Calculated properties

| Crystal | Case | Theory | Remark | Result |
|---|---|---|---|---|
| amorphous InGaZnO$_4$ (a-InGaZnO$_4$) | Ga atom (bonded to 5 O; 3.35 Å from the defect) at an O vacancy holding one H (charge +1; as H on metal; the missing O was bonded to 1 In, 1 Ga and 1 Zn; nearest metals Zn at 2.0 Å, Ga at 2.0 Å, In at 2.5 Å, Ga at 2.7 Å and Ga at 3.1 Å) | HSE06 on r²SCAN geometries | such values missed their lab check; a learned potential made the glass; the sign means little, as η is near 1 | C_Q (e²qQ/h) of ⁷¹Ga -10.3 MHz |
| amorphous Ga$_2$O$_3$ (a-Ga$_2$O$_3$) | Ga atom (bonded to 5 O; 3.20 Å from the defect) at an O vacancy holding two H (charge 0; as two H on metals; the missing O was bonded to 3 Ga; nearest metals Ga at 1.7 Å, Ga at 1.9 Å, Ga at 2.1 Å, Ga at 2.9 Å and Ga at 3.2 Å) | HSE06 on r²SCAN geometries | such values missed their lab check; a learned potential made the glass; the sign means little, as η is near 1 | C_Q (e²qQ/h) of ⁷¹Ga -8.9 MHz |
| amorphous InGaZnO_x (In/Ga/Zn molar ratio 1/3/2) | Ga atom (bonded to 4 O; 3.01 Å from the defect) at interstitial H (charge -1; as a hydroxyl; nearest metals Zn at 2.2 Å, Ga at 2.5 Å, Ga at 2.7 Å, In at 2.8 Å and Ga at 3.0 Å) | r2SCAN meta-GGA | such values missed their lab check; a learned potential made the glass; it may ionize in a larger cell; metals trap two of the electrons, and in HSE06 such forms are almost never as stable as charge +1; includes a lasting rearrangement of the glass | C_Q (e²qQ/h) of ⁷¹Ga -17.6 MHz; electric field gradient asymmetry parameter 0.47 |
| amorphous Ga-Zn-O with Ga:Zn = 2:1 | Ga atom (with a share of the trapped electrons; neighbours O at 1.87, 1.89 and 1.97 Å; nearest metal Ga at 2.38 Å; 3.97 Å from the defect) at interstitial H (charge -1; as a hydroxyl; nearest metals Ga at 2.4 Å, Ga at 2.4 Å, Ga at 2.5 Å, Ga at 2.5 Å and Ga at 2.6 Å) | r2SCAN meta-GGA | such values missed their lab check; a learned potential made the glass; metals trap two of the electrons, and in HSE06 such forms are almost never as stable as charge +1 | C_Q (e²qQ/h) of ⁷¹Ga 29.5 MHz; electric field gradient asymmetry parameter 0.33 |
| amorphous In-Ga-Zn oxide (In:Ga:Zn = 4:1:1) | Ga atom (neighbours O at 1.88, 1.91, 1.92 and 1.99 Å; H at 1.72 Å; nearest metal In at 3.05 Å; 1.72 Å from the defect) at an O vacancy holding two H (charge 0; as two H on metals; the missing O was bonded to 2 In, 1 Ga and 1 Zn; nearest metals Ga at 2.0 Å, In at 2.4 Å, Zn at 2.4 Å, In at 2.5 Å and In at 3.2 Å) | HSE06 on r²SCAN geometries | such values missed their lab check; a learned potential made the glass | C_Q (e²qQ/h) of ⁷¹Ga -11.4 MHz; electric field gradient asymmetry parameter 0.75 |
| amorphous In-Ga oxide (In:Ga = 3:1) | Ga atom (bonded to 4 O; 3.17 Å from the defect) at interstitial H (charge +1; as a hydroxyl; nearest metals Ga at 2.5 Å, In at 2.7 Å, Ga at 2.9 Å, Ga at 3.2 Å and In at 3.2 Å) | r2SCAN meta-GGA | such values missed their lab check; a learned potential made the glass | C_Q (e²qQ/h) of ⁷¹Ga -18.6 MHz; electric field gradient asymmetry parameter 0.27 |
| amorphous In-Ga-O with In:Ga = 1:2 | Ga atom (bonded to 4 O at 1.82 to 1.87 Å), defect-free, quenched sample 1 | r²SCAN with semicore states | such values missed their lab check; a learned potential made the glass | C_Q (e²qQ/h) of ⁷¹Ga 19.0 MHz |